Calculated properties

compound & symmetry & functional & computed VBM–CBM gap [eV] \\
\hline
dihafnium nitride (Hf$_2$N) & I4$_1$/amd, tetragonal & HSE12s & 0.00 \\
intermetallic SrSn$_2$ & P-3m1, trigonal & HSE06 & 0.00 \\